Calculated properties

| compound | symmetry | system | method | remark | result |
|---|---|---|---|---|---|
| oxygen-vacancy–nitrogen complex near the interface of an amorphous SiO2 film on amorphous InGaZnO4 | - | within non-crystalline SiO2, 5.6 Å from interface no. 1 | r2SCAN | one site in one model; a metastable level in HSE06; the same calculation in HSE06 missed its lab check | trap energy ET − EV for the +2/+1 transition, with respect to the a-InGaZnO4 valence band 0.73 eV; trap energy ET − EV for the +1/0 transition, with respect to the a-InGaZnO4 valence band 0.03 eV |
| Al vacancy near the SiO2/polar-Al0.25Ga0.75N interfaces | - | 0.6 Å into the Al0.25Ga0.75N from interface 1, the metal face, (0001), of Al0.25Ga0.75N against SiO2, at a site bonded to 3 N + 1 O | r2SCAN | one site in one model; includes a wider rearrangement of the stack; the defect moves or rebonds away from this site; not converged with the cell's size; the same calculation in HSE06 missed its lab check | effective correlation energy U for defect charge q = +2 0.63 eV |
| zinc-blende gallium arsenide | - | Ti_Ga, q = -1, 2 unpaired spins, without phonon-carrier scattering | PBEsol (partly with r2SCAN force constants) + T-matrix and Boltzmann transport | the same calculation in r2SCAN missed its lab check on dopants that give free carriers; the defect's scattering is probably a little low; leaves out scattering by the defect's spin or reorientation; from a small supercell, whose images affect the defect strongly; the force constants are rough; sensitive to a small gap between the defect's levels | defect concentration giving ΔκL/κL,0 = −10% at room temperature 1e+19 cm⁻³; defect concentration giving ΔκL/κL,0 = −50% at room temperature 2.2e+20 cm⁻³ |
| amorphous InGaO_x (In/Ga = 1/1) | - | O atom (bonded to 2 In and 1 Ga; 3.61 Å from the defect) at an O vacancy (charge +2; the missing O was bonded to 1 In and 2 Ga; nearest metals Ga at 2.2 Å, Ga at 2.3 Å, In at 2.5 Å, Ga at 2.8 Å and Ga at 3.6 Å) | LAK on r2SCAN geometries | such values missed their lab check; a learned potential made the glass | ¹⁷O quadrupole coupling constant (C_Q) 3.68 MHz |
| bare Ge(100) slab with p(2×2) dimer buckling | - | N atom (bonded to H and 2 Si, and to Ge of the surface) of intact adsorbed SiMe3(NHSiMe3), θ = 0.78 nm⁻² | r2SCAN ΔSCF on r2SCAN+rVV10 geometries | not checked against measurements | N 1s core-electron binding-energy shift relative to N with H and 2 Si neighbours in gas-phase SiMe3(NHSiMe3) 0.68 eV; initial-state part of the N 1s shift (relative to N bonded to H and 2 Si in gaseous SiMe3(NHSiMe3)) 2.92 eV; final-state (screening) part of the N 1s shift (relative to N bonded to H and 2 Si in gaseous SiMe3(NHSiMe3)) -2.24 eV |
| a-In–Ga–Zn–O with cation ratio In:Ga:Zn = 1:1:4 | - | Ga atom (with a share of the trapped electrons; neighbours O at 1.86, 1.88 and 1.96 Å; nearest metal Zn at 2.46 Å; 1.83 Å from the defect) at an O vacancy holding one H (charge -1; as H on metal; the missing O was bonded to 1 Ga and 2 Zn; nearest metals Zn at 1.4 Å, Ga at 1.8 Å, Zn at 2.0 Å, Zn at 3.4 Å and In at 3.6 Å) | r2SCAN | such values missed their lab check; a learned potential made the glass; it may ionize in a larger cell; metals trap two of the electrons, and in HSE06 such forms are almost never as stable as charge +1 | gallium-71 quadrupolar coupling C_Q -25.1 MHz; quadrupolar asymmetry parameter ηQ 0.67 |
| antipolar orthorhombic (Pbca) Hf0.5Zr0.5O2 with Zn on 3.12% of the cation sites and compensating vacancies on 1.56% of the O sites | - | clamped to the polar phase's (111) plane at -2% biaxial strain, in its own lowest orientation, one quasi-random Zr16Hf15ZnO63 cell | r2SCAN+rVV10 | not checked against measurements | energy difference from the polar Pca2_1 film, E − E_film(Pca2_1) -20.5 meV per formula unit |
| a-In–Ga–Zn–O with cation ratio In:Ga:Zn = 2:3:1 | - | Ga atom (neighbours O at 1.82, 1.85, 1.88 and 1.88 Å; nearest metal Ga at 3.06 Å; 2.41 Å from the defect) at interstitial H (charge +1; as a hydroxyl; nearest metals Ga at 2.4 Å, Ga at 2.6 Å, In at 2.7 Å, Ga at 2.8 Å and Ga at 3.0 Å) | r2SCAN ΔSCF | not checked against measurements; a learned potential made the glass; without the cell's charged background, about 0.2 eV higher per unit of positive charge | ΔEB(Ga 2p) with respect to the pristine-film Ga average 0.40 eV |
| Ta(NH)Cl2* + CH3* formation from Ta(CH3)(NH)Cl2* on the (10-11) plane of ε-TaN with a terminating N layer | - | - | rev-vdW-DF2 | this method missed its lab check; the barrier may be far too high, as the path may not begin at the reactant's lowest pose; DFT didn't follow the whole path | forward activation barrier from the adsorbed reactant 0.60 eV |
| an isolated pair of neutral Os and Ir atoms | - | lowest electronic state found, positive if the Ir end is positive | scalar-relativistic r2SCAN | - | μ at 0.45 Å separation -0.50 D; μ at 0.5 Å separation -0.49 D; μ at 0.6 Å separation -0.96 D; μ at 0.7 Å separation 0.16 D; μ at 0.8 Å separation -1.17 D; μ at 0.9 Å separation -0.82 D |
| wurtzite aluminum nitride | #186 | Mg_Al–Y_Al complex, charge +1, spin 1, about C1 symmetry, nucleus: Y with 5 N at 2.14 to 2.83 Å, part of the defect, 2.19 Å from the atom with the most spin | DD-PBE0 on HSE06 geometries | the isotropic part lacks core polarization | ⁸⁹Y isotropic hyperfine coupling constant -10.7 MHz; anisotropic ⁸⁹Y hyperfine parameter b (A∥ = a + 2b) -7.24 MHz |
| gaseous BO(OH) | - | name: hydroxooxoboron | binary-encounter-Bethe (BEB) theory on Hartree-Fock orbitals with an ωB97M-V threshold | this method missed its lab check | peak electron-impact total ionization cross section (TICS) 4.47 Å² |
| zinc-blende gallium phosphide | - | Te_P–V_Ga complex, charge +1, spin 3/2, about C3v symmetry, nucleus: Ga with 4 P at 2.35 to 2.37 Å, 2.36 Å from the atom with the most spin, mean of 3 alike | DD-PBE0 on HSE06 geometries | the ground state is unsure | spin-up minus spin-down electron count in the atom's Voronoi cell 0.016 electrons |
| the reaction Co(EtCp)2* → Co(EtCp)* + (EtCp)* on Si-terminated CoSi2(111) precovered with 8.1 H per nm² | - | 1.49 nm² cell | RPBE//rev-vdW-DF2 | the layer has a lower arrangement that the search missed; any barrier to entering the layer is left out; the saddle is mainly another motion than the bond's breaking | transition-state energy relative to the gas-phase reactant 1.64 eV |
| Rh(acac)(COD) + BCl3 → Rh(COD)Cl + BCl2OC(CH3)(CHC(CH3)(O)) (gas phase) | - | acac: acetylacetonate, cod: 1,5-cyclooctadiene | PW6B95-D3(BJ)//ωB97X-D3(BJ) | not checked against measurements | H(TS) − ΣH(isolated starting reactants) at 298 K for step 2 of 2 on the singlet path -38.2 kJ mol⁻¹ |
| amorphous In-Zn oxide (In:Zn = 2:1) | - | O atom (bonded to 1 In and 2 Zn; to 2 In and 2 Zn without the defect; 3.45 Å from the defect) at an O vacancy with one H 3.7 Å away (charge -1; as H on metal; the missing O was bonded to 1 In and 2 Zn; the metals nearest to the vacant site are Zn at 1.7 Å, In at 1.8 Å, Zn at 1.8 Å, Zn at 3.0 Å and In at 3.4 Å) | r2SCAN | such values missed their lab check; a learned potential made the glass; it may ionize in a larger cell; metals trap two of the electrons, and in HSE06 such forms are almost never as stable as charge +1 | ¹⁷O quadrupole coupling constant (C_Q) 5.37 MHz; quadrupolar asymmetry parameter ηQ 0.85 |
| α-cristobalite SiO2(101) surface with 4.9 single silanol groups per nm² | - | band of the skeletal bend at C bonded to O and Ru (mixed with the symmetric Ru-C stretch of C bonded to O and Ru; skeletal bend at Ru bonded to six C and O; the 2nd highest in wavenumber of 3 such; one mode per cell) at the reacting site after the step Ru(chd)(CO)3 → Ru(chd)(CO)2* + CO (chd = 1,3-cyclohexadiene), 1.6 nm² supercell | PBEsol | such values missed their lab check in r2SCAN+rVV10; the product may have lower forms | ω_harm 485 1/cm |
| anatase TiO2 | I41/amd | N on O's site next to Y on Ti's site, charge -1, spin 1/2, about C2v symmetry, nucleus: O with 3 Ti at 1.92 to 1.98 Å, 2.93 Å from the atom with the most spin, mean of 2 alike | PBEsol on HSE06 geometries | this charge is never the stable one | ¹⁷O Fermi contact term 0.21 MHz; ¹⁷O dipolar hyperfine coupling T (A∥ = a_iso + 2T) -0.33 MHz; nuclear quadrupole coupling constant of ¹⁷O -1.35 MHz; spin-up minus spin-down electron count in the atom's Voronoi cell -0.002 electrons |
| splitting of Al(CH3)3* into Al(CH3)2* and CH3* on the (321) face of molybdenum with preadsorbed chlorine at 7.2 × 10¹⁴ cm⁻² | - | 1.11 nm² surface supercell | rev-vdW-DF2 | this method missed its lab check on clean surfaces' barriers; an adsorbed state may be short-lived; the layer rearranges into a higher form than its reference, and a lower one may exist | forward activation barrier from the adsorbed reactant 0.09 eV |
| SiO2 on Si(110) | - | Si atom (bonded to 1 O at 1.72 Å, 1 H at 1.73 Å and 3 Si at 2.32 to 2.36 Å; bonded to the added H; 1.2 Å into the Si from the interface) at interstitial H (charge -1; 2.6 Å into the Si from the interface) in a stack | r2SCAN ΔSCF on HSE06 geometries | atoms' shifts narrowly missed their lab check; one small model of the interface; the frozen core made Si's shifts 12% too large in test molecules | Si 2p core-level binding-energy shift ΔEB from the average peak position inside the pristine silicon -0.20 eV |
| a free-standing (101) film of 6 cation layers cut from tetragonal (P42/nmc) Hf0.5Zr0.5O2 | - | indexed on a 3.6 × 3.6 × 5.2 Å cell, Hf and Zr in alternate planes, with 2 H2O taken up on each face, doped with 1 La for Hf and 1 interstitial H per 45 Å² cell, dopants in the second cation layer at the face with the higher vacuum level before doping | LDA on r2SCAN+rVV10 geometries | the same calculation in r2SCAN+rVV10 missed its lab check | dopant segregation energy (mid-film reference, negative when segregation is favored) -0.758 eV per La |
| reaction NiCp(NO)* → Ni(NO)* + (Cp)* on Al/Ni-terminated NiAl(110) precovered with 10.7 H per nm² | - | 0.94 nm² surface supercell | harmonic transition-state theory on RPBE//rev-vdW-DF2 | the layer rearranges into a higher form than its reference, and a lower one may exist; the barrier may be too high, as the path starts above the reactants' lowest state; the saddle has no imaginary mode on a rigid slab; may be too fast, as any rise to the separated fragments isn't counted | log10 of the forward rate constant in s⁻¹ at 200 °C -23.5; log10 of the forward rate constant in s⁻¹ at 300 °C -17.1; log10 of the forward rate constant in s⁻¹ at 400 °C -12.6 |
| reaction of the silicon oxynitride model cluster Si(NH2)2(OH)-OSiH3 with aqueous H2F3⁻ to break the Si–O bond | - | associative pathway, 3 additional explicit waters, etchant concentration 1 mol/L | ωB97M-V/SMD//B3LYP-D4 | this method missed its lab check | electronic energy of adduct INT3 minus the sum of the electronic energies of the isolated reactants -192.6 kJ mol⁻¹; TS4 electronic energy relative to infinitely separated reactants (Si-O bond scission) -91.8 kJ mol⁻¹; ΔEel(separated reactants → product complex) -162.7 kJ mol⁻¹ |
| amorphous GaZnO_x (Ga/Zn = 1/5) | - | O atom (bonded to 4 Zn at 1.96 to 2.01 Å), no defects, quench #5 | HSE06 on r2SCAN geometries | such values missed their lab check; a learned potential made the glass | ¹⁷O quadrupole coupling constant (C_Q) 1.02 MHz |
| polar o-ZrO2 co-doped on the cation sublattice with La (6.25%) and Nb (6.25%) | - | (001) film, -2% biaxial strain, one Zr28La2Nb2O64 SQS, lowest-barrier unconstrained switching path found, 32 f.u. | r2SCAN+rVV10 | not checked against measurements | polarisation switching barrier 17.5 meV per formula unit |
| alpha-Al2O3 | R-3c | Te on O's site, net spin 1 μB at charge -1 and 0 μB at charge -2 | r2SCAN | one charge is never the lowest (negative U) | mass-weighted lattice relaxation ΔQ between the -1 and -2 charge states 1.77 amu^½ Å; largest shift in atomic position between the relaxed -1 and -2 charge states 0.19 angstrom |
| a-GeSe | - | reaction Ge-Ge + H2 → Ge-H + H-Ge of one molecule with one Ge-Ge bond, at one 2.5 Å bond picked for a low product, with the attacked Ge bonded to 3 Se and 1 Ge, and the leaving Ge to 4 Ge at angles of 82°, 107° and 112° to the bond, before the molecule comes | r2SCAN+rVV10 | a learned potential made the glass | q_Bader(attacked Ge) 0.71 e; net atomic charge of the leaving Ge from Bader analysis 0.08 e |
| diamond cubic Si | Fd-3m | Pt on Si's site next to S on Si's site, charge +1, spin 1/2, about C1 symmetry, nucleus: Si with 1 Pt at 2.33 Å and 3 Si at 2.34 to 2.41 Å, 2.33 Å from the atom with the most spin | PBEsol on HSE06 geometries | the isotropic part lacks core polarization | isotropic HFCC of ²⁹Si -25.3 MHz; anisotropic part b of the silicon-29 hyperfine interaction (where A∥ = a + 2b) -5.34 MHz |
| the aqueous cleavage of the Si-O bond of Si(OSiH3)F2-OSiH3 (a cluster model of SiO2) by OH⁻ | - | 4 further explicit waters, etchant at 1 mol/L, associative path | LC-ωPBE-D3(BJ)/SMD//B3LYP-D4 | this method missed its lab check | complexation free energy at 25 °C (reactant complex minus separated reactants) 34.5 kJ mol⁻¹; Gibbs free energy difference ΔG at 25 °C of transition state 1 (Si-O formation accompanied by H transfer) with respect to the sum of the isolated reactants 37.8 kJ mol⁻¹; ΔG(separated reactants → intermediate adduct) at 25 °C -47.2 kJ mol⁻¹; ΔG(isolated reactants → transition state 2) for cleavage of the Si–O bond at 25 °C 20.0 kJ mol⁻¹; G(product complex) − G(separated reactants) at 25 °C -38.0 kJ mol⁻¹ |
| post-reaction complex of the gas-phase protolysis PtF6 + (CH3)3CNH2 → Pt((CH3)3CNH)F5 + HF | - | in the S = 1 spin state | ωB97X-D3(BJ) | - | H-F bond distance (bond that forms during the reaction) 0.95 angstrom; hydrogen-fluorine bond order from Mayer analysis for the bond that the reaction forms 0.89 |
| Σ7(321)[-111] symmetric tilt GB of CsCl-type RuAl with Mn replacing Al | - | solute coverage of 1.0 nm⁻² | RPBE | not checked against measurements; the solute's site lies off the boundary plane | E_seg at the most stable site vs. the same site type in bulk RuAl (negative if bound) -0.01 eV |
| clean GaN(000-1)-2×2 with Ga adatoms | - | reaction NH2N(CH3)2(g) → NH2* + N(CH3)2* (dissociative adsorption; NH2 goes to the N rest atom and N(CH3)2 to the Ga adatom) at an adatom and the nearest rest atom (bare Ga and bare N), 1.05 nm² cell | RPBE//r2SCAN+rVV10 | r2SCAN+rVV10 missed its lab check on barriers | barrier height referenced to the adsorbed state 1.37 eV; ΔETS with reactants at infinite separation as reference 0.31 eV; reverse activation barrier Ea(rev) 2.06 eV |